First-principles data

formula; space group; functional; remark; result
RbKCd2Br6; C2/c; r²SCAN+rVV10; -; "rubidium 4p occupation number per atom 6.0; normalized first moment of the occupied Rb 4p projected density of states about the VBM -9.18 eV; potassium 3p occupation number per atom 6.0; normalized first moment of the occupied K 3p projected density of states about the VBM -11.83 eV; cadmium 4d occupation number per atom 10; normalized first moment of the occupied Cd 4d projected density of states about the VBM -7.06 eV"
LiScPo₂; P3̄m1, No. 164; r²SCAN+rVV10 shifted to the HSE06 gap; -; "long-wavelength refractive index 3.26; ion-clamped dielectric constant 10.6; real part of the complex refractive index at 589 nm 3.99; long-wavelength Δn 0.274; Δn at 589 nm 0.393; photon energy at which the direct absorption coefficient reaches 1 μm⁻¹ 1.74 eV"
InGaSn₃; P2₁/m, No. 11; r²SCAN; -; density of states at the Fermi energy including spin-orbit interaction 0.45 per eV per atom
Mg2Pt3Sn2; R3m; r²SCAN; elastically unstable; "elastic constant C11 164 GPa; elastic constant C12 128 GPa; elastic constant C13 83.9 GPa; elastic constant C33 190 GPa; elastic constant C44 30.0 GPa; elastic constant C14 -34.8 GPa"